{"formula": "NaLiSiAs2", "sg": "#12", "xc": "r²SCAN shifted to the HSE06 gap", "n(589 nm) for E ⊥ bc": 3.07, "index of refraction along b at a wavelength of 589 nm": 3.12, "refractive index nc at 589 nm": 3.31}